{"compound": "rearranged form of amorphous InGaZnO4 with OH, after replacing 5.2 OH per nm² by Cl", "system": "reaction OH(surface) + 1/2 Cl2(g) → Cl(surface) + 1/2 O2(g) + 1/2 H2(g), 1.16 nm² cell", "method": "RPBE//r2SCAN+rVV10", "remark": "not checked against measurements; a rebuilt layer, which a real surface needn't reach; one patch of a glass that a learned potential made", "average reaction energy from zero to this coverage [eV]": 1.00}
{"compound": "initially pristine wurtzite ZnO(101̄0) with HCl adsorbed at 6.0 nm⁻²", "system": "reaction HCl(g) → HCl(surface, split or whole), 1.34 nm² surface cell", "method": "rev-vdW-DF2//r2SCAN+rVV10", "remark": "not checked against measurements", "average reaction energy from zero to this coverage [eV]": -1.81, "average reaction energy from 4.5 per nm² to this coverage [eV]": -1.11}